Within rev-vdW-DF2, the reaction 2 Ni(Me-amd)2(g) + 11/2 [AlH(CH3)2]2(g) → Ni2Al3(s) + 2 Al(Me-amd)(CH3)2(g) + 6 Al(CH3)3(g) + 2 CH3NC(CH3)NCH2(g) + 13/2 H2(g) (Me-amd: N,N'-dimethylacetamidinate) (remark: this method missed its lab check, putting depositions too far uphill) is found to have a reaction energy without zero-point or thermal corrections of -1.68 eV, a Gibbs free energy change at 200 °C for gaseous reactants and products each at 1 bar of -8.33 eV, a Gibbs free energy change at 300 °C for gaseous reactants and products each at 1 bar of -9.56 eV and a Gibbs free energy change at 400 °C for gaseous reactants and products each at 1 bar of -10.80 eV.
the reaction Ir(hfac)(CO)2(g) + 1/2 Si2H6(g) → Ir(s) + SiH3OC(CF3)(CHC(CF3)(O))(g) + 2 CO(g) (hfac: hexafluoroacetylacetonate) was studied in RPBE//rev-vdW-DF2 (remark: this method missed its lab check, putting depositions too far uphill), where its reaction energy without zero-point or thermal corrections equals 1.11 eV, its Gibbs free energy change at 200 °C for gaseous reactants and products each at 1 bar equals -0.09 eV, its Gibbs free energy change at 300 °C for gaseous reactants and products each at 1 bar equals -0.33 eV and its Gibbs free energy change at 400 °C for gaseous reactants and products each at 1 bar equals -0.56 eV.
the reaction Rh(cod)Cp(g) + 23/2 O3(g) → Rh(s) + 13 CO2(g) + 17/2 H2O(g) (cod: 1,5-cyclooctadiene) was studied in optB88-vdW//rev-vdW-DF2 (remark: this method missed its lab check, putting depositions too far uphill), where its reaction energy without zero-point or thermal corrections equals -87.56 eV, its Gibbs free energy change at 200 °C for gaseous reactants and products each at 1 bar equals -93.28 eV, its Gibbs free energy change at 300 °C for gaseous reactants and products each at 1 bar equals -94.58 eV and its Gibbs free energy change at 400 °C for gaseous reactants and products each at 1 bar equals -95.85 eV.
Within optB88-vdW//rev-vdW-DF2, the reaction Ru(acac)2(CO)2(g) + 2 BH3(g) → Ru(s) + 2 BH2OC(CH3)(CHC(CH3)(O))(g) + 1/3 CHCCHCO(g) + 2/3 HCHO(g) + 1/2 O2(g) (acac: acetylacetonate) (remark: this method missed its lab check, putting depositions too far uphill) is found to have a reaction energy without zero-point or thermal corrections of -0.13 eV, a Gibbs free energy change at 200 °C for gaseous reactants and products each at 1 bar of -0.39 eV, a Gibbs free energy change at 300 °C for gaseous reactants and products each at 1 bar of -0.47 eV and a Gibbs free energy change at 400 °C for gaseous reactants and products each at 1 bar of -0.54 eV.
the reaction Co(CH2CHCH2)(CO)3(g) + 1/2 H2(g) → Co(s) + CH3CHCH2(g) + 3 CO(g) was studied in rev-vdW-DF2 (remark: this method missed its lab check, putting depositions too far uphill), where its reaction energy without zero-point or thermal corrections equals 2.04 eV, its Gibbs free energy change at 200 °C for gaseous reactants and products each at 1 bar equals 0.13 eV, its Gibbs free energy change at 300 °C for gaseous reactants and products each at 1 bar equals -0.25 eV and its Gibbs free energy change at 400 °C for gaseous reactants and products each at 1 bar equals -0.62 eV.
Within rev-vdW-DF2, the reaction MoBr4(g) + 3/2 Si2H6(g) → MoSi2(s) + SiBr4(g) + 9/2 H2(g) (remark: this method missed its lab check, putting depositions too far uphill) is found to have a reaction energy without zero-point or thermal corrections of -4.15 eV, a Gibbs free energy change at 200 °C for gaseous reactants and products each at 1 bar of -5.41 eV, a Gibbs free energy change at 300 °C for gaseous reactants and products each at 1 bar of -5.63 eV and a Gibbs free energy change at 400 °C for gaseous reactants and products each at 1 bar of -5.86 eV.
the reaction Ni(tmeda)Cl2(g) + 3 SiH4(g) → NiSi2(s) + tmeda(g) + SiCl2(g) + 6 H2(g) (tmeda: tetramethylethylenediamine) was studied in RPBE//rev-vdW-DF2 (remark: this method missed its lab check, putting depositions too far uphill), where its reaction energy without zero-point or thermal corrections equals -0.72 eV, its Gibbs free energy change at 200 °C for gaseous reactants and products each at 1 bar equals -3.43 eV, its Gibbs free energy change at 300 °C for gaseous reactants and products each at 1 bar equals -3.92 eV and its Gibbs free energy change at 400 °C for gaseous reactants and products each at 1 bar equals -4.43 eV.
the reaction TiCpCl3(g) + 7/2 SiH4(g) → TiSi2(s) + CpH(g) + 3/2 SiCl2(g) + 13/2 H2(g) was studied in RPBE//rev-vdW-DF2 (remark: this method missed its lab check, putting depositions too far uphill), where its reaction energy without zero-point or thermal corrections equals 2.71 eV, its Gibbs free energy change at 200 °C for gaseous reactants and products each at 1 bar equals -0.08 eV, its Gibbs free energy change at 300 °C for gaseous reactants and products each at 1 bar equals -0.61 eV and its Gibbs free energy change at 400 °C for gaseous reactants and products each at 1 bar equals -1.15 eV.
Within r2SCAN+rVV10//rev-vdW-DF2, the reaction WCl5(g) + 5/2 Al(CH3)3(g) → W(s) + 5/2 Al(CH3)Cl2(g) + 5/2 C2H6(g) (remark: this method missed its lab check, putting depositions too far uphill) is found to have a reaction energy without zero-point or thermal corrections of -6.56 eV, a Gibbs free energy change at 200 °C for gaseous reactants and products each at 1 bar of -6.84 eV, a Gibbs free energy change at 300 °C for gaseous reactants and products each at 1 bar of -6.93 eV and a Gibbs free energy change at 400 °C for gaseous reactants and products each at 1 bar of -7.02 eV.
the reaction 5 TiCpCl3(g) + 31/2 Si2H6(g) → Ti5Si3(s) + 5 cyclo[CH(SiH3)CHCHCHCH](g) + 15/2 SiCl2(g) + 8 H2(g) + 31/2 SiH4(g) was studied in rev-vdW-DF2 (remark: this method missed its lab check, putting depositions too far uphill), where its reaction energy without zero-point or thermal corrections equals 14.23 eV, its Gibbs free energy change at 200 °C for gaseous reactants and products each at 1 bar equals 4.41 eV, its Gibbs free energy change at 300 °C for gaseous reactants and products each at 1 bar equals 2.59 eV and its Gibbs free energy change at 400 °C for gaseous reactants and products each at 1 bar equals 0.81 eV.
the reaction 1/2 [Cu(iPr-amd)]2(g) + 1/2 H2O2(g) → Cu(s) + CH3CH(CH3)NC(CH3)NC(CH3)CH3(g) + H2O(g) (iPr-amd: N,N'-diisopropylacetamidinate) was studied in rev-vdW-DF2 (remark: this method missed its lab check, putting depositions too far uphill), where its reaction energy without zero-point or thermal corrections equals -1.21 eV, its Gibbs free energy change at 200 °C for gaseous reactants and products each at 1 bar equals -2.21 eV, its Gibbs free energy change at 300 °C for gaseous reactants and products each at 1 bar equals -2.40 eV and its Gibbs free energy change at 400 °C for gaseous reactants and products each at 1 bar equals -2.59 eV.